First-principles data

DFT-LDA run on (100)-oriented tetragonal CaY2O2 surface (I4/mmm, no. 139), 9.7 Å film finished: work function = 2.65 eV
r²SCAN run on tetragonal Y2IrPd3Ga4 (P-4m2, no. 115), Ag_{Ir}, 1 in 4 finished: density of states within about 0.4 eV of the Fermi level = 0.521 states/eV per atom
HSE run on CsLaPbF6 (P3), neutral F interstitial, 27-atom cell finished: largest shift of a host atom = 1.020 Å
r²SCAN run on tetragonal MgYSn2 (P4/mmm, no. 123), neutral Mg_{Sn}, 32-atom cell, from the pure elements finished: formation energy = 0.20 eV